According to DFT-PBE, a sheet of SnPtS4 has an IP of 6.10 eV.